Computed values

In₀.₃₇₅Al₀.₅Ga₀.₁₂₅Sb/AlAs₀.₀₆₂₅Sb₀.₉₃₇₅ heterojunction grown on GaSb(001) by HSE06+SOC => conduction band offset ΔEc (positive if lower in the first layer) 0.0536 eV, valence band offset ΔEv (positive if lower in the second layer) 0.375 eV, calculated energy gap of the first layer 1.07 eV, calculated energy gap of the second layer 1.50 eV
monolayer α-In2Se3 (octahedral In down) on Bi(0001) by r²SCAN+rVV10 => work of separation without relaxation 0.333 J/m2, equilibrium interlayer distance deq 3.13 Å, WF of the contact 4.22 eV, change in vacuum level upon adsorption of the 2D material -0.422 eV
interface between Ag(111) and orthorhombic perovskite-structured YAlO₃(100) by r²SCAN+rVV10 (remark: this method failed a lab check: a work of adhesion's change between two substrates) => interfacial work of separation 0.870 J/m2, min(W_sep, 2γ_metal) 0.872 J/m2, θc 107 degrees
Al(111)/Ti₂AlN(0001) interface by r²SCAN+rVV10 => interfacial work of separation 3.96 J/m2, shortest interatomic distance across the interface 2.61 Å, work function difference (film minus the substrate) -0.706 eV